DFT results

Within PBEsol, In4S3 (space group R-3m) is found to have a volume per atom of 23.0 Å^3/atom.
Within HSE06, Ag5Sn (space group C2) (-3% biaxial strain in the (100) plane) is found to have a calculated VBM–CBM gap of 0.00 eV.